Simulation summary

Ca3 Mg1 Te4 (space group #215) by PET-OMat-S (machine-learned potential) → vt (polycrystal) 1.193 km s⁻¹, Debye characteristic temperature from elastic data 115.9 K